## Ba-Mg-In compound BaMgIn3 (I4mm)
DFT (r2SCAN) results
PDOS(EF) of barium 5d orbitals per eV per atom of Ba: 0.41
PDOS(EF) of indium 5s orbitals per eV per atom of In: 0.052
PDOS(EF) of indium 5p orbitals per eV per atom of In: 0.39

## francium uranium sulfide Fr4US5 (I4)
r2SCAN+rVV10 results
energy offset between the first and second valence bands: 0.47 eV

## magnesium plutonium fluoride MgPuF5 (C2/c)
r2SCAN+U results
volume: 15.3 A^3/atom

## Ag-Sn compound AgSn2 (I4/mcm)
DFT (r2SCAN) results
Fermi-level density of states g(EF) in the presence of SOC: 0.39 per eV per atom

## Ti3Mo2In (P4/mmm)
DFT (r2SCAN) results
Drude plasma energy ħΩ_p: 4.63 eV
rms band velocity at the Fermi level: 4.13 ×10⁵ m/s
ρ·λ: 10.0 ×10⁻¹⁶ Ω m²
smallest principal plasma frequency: 1.98 eV
maximum plasma frequency: 5.49 eV
ρλ along the most favorable axis: 7.15 ×10⁻¹⁶ Ω m²

## BaI2 (P-62m)
r2SCAN+rVV10 results
Pugh's ratio B/G: 2.30
longitudinal wave speed cL: 2.82 km/s
S-wave velocity VS: 1.48 km/s
average elastic wave velocity vm: 1.65 km/s
Debye temperature TD: 142 K
minimum phonon thermal conductivity: 0.27 W/m-K

## Sr-Ag-Sn compound SrAgSn3 (I4mm)
DFT (r2SCAN) results
(ρλ)_max (worst transport axis): 74.9 ×10⁻¹⁶ Ω m²

## Y5Co2Te2 (Cmcm)
r2SCAN+rVV10 results
μ0M: 0.011 T
degree of spin polarisation at the Fermi energy: -4 %